Computed values

compound; space group; case; functional; remark; computed energy gap at the surface [eV]
K2FeSO4F3; Pbcn, #60; (110) surface, outermost layer a half layer of O, subsurface K; r²SCAN+U; -; 2.90
Nd2Ta2O7Cl2; C2/m; (100) surface, ending in Cl (out of OCl) over Nd, O (out of OCl) and O; r2SCAN; 4f levels left out; 3.67
tetragonal zinc fluoride; -; (100) surface, outermost layer F, subsurface Zn; r2SCAN; -; 4.16
SmCrS3; Pnma; (100) surface, ending in S over Sm; r2SCAN; 4f levels left out; 0.65
SnBaS2; P2_1/c, #14; (010) surface, outermost layer BaS, subsurface Sn; r²SCAN+rVV10; -; 2.02
ZnMg8N6; P6_3/mcm, #193; (11-20) surface, outermost layer Mg6N3, subsurface Mg4Zn2N6; r2SCAN; -; 0.53
Zr2N2Se; P6_3/mmc, #194; (10-10) surface, outermost layer a half layer of Se, subsurface ZrN; r2SCAN; -; 0.67
Sr2Ga2S5; Pbca; (100) surface, ending in half a plane of Sr2S2 over S; r2SCAN; -; 3.16
ytterbium tantalate (YbTaO4); P2/c, #13; (11-1) surface, outermost layer O, subsurface 2 O; r2SCAN; -; 0.83
calcite-type aluminum orthoborate; -; (10-14) surface, outermost layer O, subsurface AlBO; r2SCAN; -; 5.90
Ag2W2O7; P-1; (011) surface, ending in Ag over O; r2SCAN; -; 1.81
LiBeAs; P4/nmm; (100) surface, ending in LiBeAs over LiBeAs; r2SCAN; -; 1.42